DFT results

## Ti2NbTa2C5 (space group No. 12), neutral Ti monovacancy, 30-atom cell, chemical potentials of the pure elements
PBE results
formation energy E_f: 5.74 eV

## NbSSe (space group No. 186), 2D sheet, 3-layer
LDA results
remark: doubtful
E_vac − EF: 5.91 eV

## Li2AgSn (space group No. 216), Pd-for-Ag substitution, 1 out of 8
r2SCAN results
density of states within about 0.4 eV of the Fermi energy: 0.265 states/eV per atom

## Al3P2As (11-20) surface (space group No. 156), 5.9 Å thick
HSE06@PBE results
theoretical E_gap: 1.02 eV

## Nb2HfO6 (space group P42/mnm), (001) surface, 13.4 Å film
HSE06 results
remark: doubtful: the cells may differ in a second way, such as a distortion that only some of them made, so their differences needn't come from the stated change
E_vac − EF: 3.37 eV

## SnSi5C6 (space group No. 156)
r²SCAN+rVV10 results
theoretical largest eigenvalue gap in the neighborhood of the Fermi level: 1.185 eV
theoretical HOMO-LUMO gap: 1.185 eV

## Ni6Cu2AgIn3 (space group No. 187)
r2SCAN results
density of states within about 0.4 eV of the Fermi energy: 0.697 states/eV per atom
mixing energy relative to Ni2AgIn and Ni2CuIn in the P-6m2 structure: 6.847 meV atom⁻¹

## phenacite-type Ge3N4 (0001) surface, 6.2 Å thick
HSE06@PBE results
theoretical E_gap: 2.31 eV

## alpha-SnS (space group Pnma), (010) surface, 4.0 Å film
r2SCAN results
remark: doubtful: it includes the strain energy of another functional's geometry
surface energy σ: 0.29 J/m²

## In3PAs2 (space group No. 156), Si-for-P substitution, 1 out of 4
PBE+D3(BJ) results
remark: doubtful: it includes the strain energy of another functional's geometry
substitutional energy: 1.52 eV

## In2SbBi (010) surface (space group No. 11), 9.7 Å thick
PBEsol results
E_vac − EF: 4.12 eV

## CuPt-ordered In0.5Al0.5P (11-20) surface, 4.0 Å thick
PBEsol results
EA: 3.76 eV

## Ag3Cu3Sn2 (space group No. 25), neutral Ag monovacancy (site 2 of 2), -0.75% biaxial strain in the (100) plane of the ordered structure, 32-atom supercell, referenced to the pure elements
r2SCAN results
remark: doubtful: it includes the strain energy of another functional's geometry
formation energy E_f: -0.40 eV

## HfZr4CN4 (space group C2/m), neutral Zr vacancy (next to 6 N), 30-atom cell
PBE results
density of states within about 0.4 eV of the Fermi energy: 0.241 states/eV per atom

## ordered Mg0.5Zn0.5Te (space group No. 156), neutral Te monovacancy (next to 4 Zn), simulation box of 32 atoms
PBE results
mean radial displacement of the defect's first coordination shell (positive outward): -0.053 Å
largest atomic shift in the host crystal: 1.543 Å

## ordered Sc0.8Al0.2N (100) surface (space group No. 12), 4.5 Å thick
PET-OMat-S (machine-learned potential) results
surface energy σ: 3.12 J/m²

## ilmenite-type NaNbO3 (space group R-3)
HSE06@PBE results
theoretical E_gap: 6.06 eV
measured: NaNbO3 (Pbcm): band gap = 3.4 eV (photoconductivity)

## ordered Ta0.25Nb0.75P (space group No. 6), neutral Nb monovacancy (site 2 of 3), simulation box of 32 atoms
PBE results
mean radial displacement of the defect's first coordination shell (positive outward): -0.488 Å
largest atomic shift in the host crystal: 1.367 Å

## Fe3Si (space group Fm-3m), (110) surface, 7.8 Å film
PBEsol results
E_vac − EF: 4.91 eV

## HfZrVTe6 (space group No. 8), 2D sheet, 2-layer
r2SCAN results
net magnetic moment μ: 0.20 Bohr magnetons per atom

## Mo3Te4Se2, sheet
PBE results
EA: 3.76 eV

## rock-salt NaH
rSCAN results
theoretical lowest direct bandgap: 5.195 eV

## NbSiC2, (11-20) thin film, ~8 Å thick
PBE results
density of states at the Fermi energy: 0.262 states/eV per atom

## Mn4Co3IrSi4 (space group No. 6)
r²SCAN+rVV10 results
net magnetic moment μ: 1.22 Bohr magnetons per atom